| Crystal | System | Method | Remark | Result |
|---|---|---|---|---|
| a free-standing (101) film of 5 cation layers cut from tetragonal (P42/nmc) Hf0.5Zr0.5O2 | indexed on a 3.6 × 3.6 × 5.2 Å cell, Hf and Zr in alternate planes, at -1.5% biaxial strain, bare | r2SCAN+rVV10 | not checked against measurements | mean bond length in cation plane 1 from the P+ surface 2.163 Å; mean bond length in cation plane 2 from the P+ surface 2.157 Å; mean bond length in cation plane 3 from the P+ surface 2.156 Å; mean bond length in cation plane 4 from the P+ surface 2.156 Å; mean bond length in cation plane 5 from the P+ surface 2.163 Å |
| free-standing (111) slab of cubic (Fm-3m) HfO2 with 5 cation layers | in-plane lattice relaxed, with areas as cut, bare, held to its symmetry | r2SCAN+rVV10 | not checked against measurements; keeps its phase only while its symmetry is held | mean cation–anion bond length in cation layer 1 (numbered from the surface, average of the two faces) 2.165 Å; mean cation–anion bond length in cation layer 2 (numbered from the surface, average of the two faces) 2.165 Å; mean cation–anion bond length in cation layer 3 (numbered from the surface, average of the two faces) 2.169 Å |